Computed values

[r2SCAN meta-GGA] Mo3NbSe6Te2 (#156), neutral Te vacancy (site 2 of 2), supercell size: 36 atoms, reference: pure elements (remark: doubtful: it includes the strain energy of another functional's geometry): defect formation energy = 2.22 eV
[r2SCAN meta-GGA] CaCu9Cd2 (P4/mbm), (100) surface, 8.3 Å film: work function = 4.41 eV
[r2SCAN meta-GGA] thallium pentaphosphide (TlP5) (#26), P-site Se (site 4 of 8), site fraction 1/20: lattice constant a = 6.510 Å, lattice constant b = 7.106 Å, lattice constant c = 12.64 Å, mean distance from the doped site to its 2 nearest neighbours = 2.597 Å, change in volume per atom = 2.174 %
[optB86b-vdW] W2Rh9Zn (P4/mmm): energy of formation = -0.25 eV per atom